Compound; Symmetry; Method; Result
ScZrIn; P6₃/mmc, #194; r2SCAN meta-GGA; bulk modulus B0 84 GPa
C13H13N3O2S; P-1; r2SCAN + spin-orbit coupling; r2SCAN band gap with spin-orbit coupling 2.82 eV